Simulation summary

With PBEsol, we obtain for Al4PAs3 [I-42m] a hole mass (harmonic mean over directions) of 0.259 m_e, a shear modulus (Hill average) of 40.90 GPa, a Young's modulus (Hill average) of 104.0 GPa, an elastic constant C11 of 112.6 GPa and an elastic constant C12 of 57.32 GPa.

Calculations on zinc-blende ZnS [F-43m] (-3% uniaxial strain along [001]) with PBEsol yield a hole mass (harmonic mean over directions) of 0.374 m_e, an energy relative to the unstrained cell of 3.143 meV/atom and a uniaxial stress, positive in tension of -1.627 GPa. In experiments on unstrained ZnS (zincblende, F-43m), the hole mass is 0.59 m_e (300 K).

With rSCAN, we obtain for C₂HfSi [R3m] (+2% uniaxial strain along [0001]) (remark: doubtful) a hole mass (harmonic mean over directions) of 1.142 m_e.

With LDA, we obtain for OZn (+2.25% biaxial strain in the (0001) plane, other dimensions held) a hole mass (harmonic mean over directions) of 0.483 m_e, an energy relative to the unstrained cell of 12.97 meV/atom and a mean in-plane stress, positive in tension of 7.788 GPa. When unstrained OZn (wurtzite, P63mc) is measured, the hole mass is 0.59 m_e (single value).

With LAK, we obtain for ordered In₀.₅Sc₀.₅N [R3m] a hole mass (harmonic mean over directions) of 0.960 m_e.

Calculations on calcite-type CCdO₃ with r2SCAN yield a hole mass (harmonic mean over directions) of 1.684 m_e.

With PBE+D3(BJ), we obtain for AlN (+2% uniaxial strain along [11-20]) a hole mass (harmonic mean over directions) of 0.660 m_e.

Calculations on zinc-blende AlAs [F-43m] with PBE+D3 yield a hole mass (harmonic mean over directions) of 0.232 m_e.